Calculated properties

With r2SCAN+D3(BJ), we obtain for TaWReS6 in #8 a unit cell dimension a of 12.52 Å, a lattice constant b of 3.192 Å, a c-axis lattice parameter of 9.606 Å, a crystallographic density Dx of 7.548 g/cm³, a mean nearest-neighbour (NN) spacing of 2.398 Å and an angle between the a and c axes of the conventional cell of 121.6 deg.
With HSE06 hybrid DFT, we obtain for substitutional P on the O site (site 3 of 3) in C2A in #46 (sublattice concentration 1/20) a unit cell dimension a of 14.88 Å, a lattice constant b of 5.421 Å, a c-axis lattice parameter of 5.267 Å, an average distance from the dopant atom to the nearest neighboring atom of 2.183 Å and an atomic volume change ΔΩ/Ω0 of 4.481 %.
Calculations on TbIr2B2 in Fddd with DFT (PBEsol) yield a unit cell dimension a of 5.818 Å, a lattice constant b of 9.225 Å, a c-axis lattice parameter of 10.72 Å, a crystallographic density Dx of 13.05 g/cm³, a mean nearest-neighbour (NN) spacing of 2.235 Å and a smallest interatomic separation of 2.058 Å.
Calculations on Cd3Zn3Se5Te in #156 with r2SCAN meta-GGA yield a unit cell dimension a of 4.214 Å and a c-axis lattice parameter of 20.86 Å.